LDA+U gives Fr5CuO2Po [P4/mmm] a mean atomic volume of 36.8 Å³ per atom.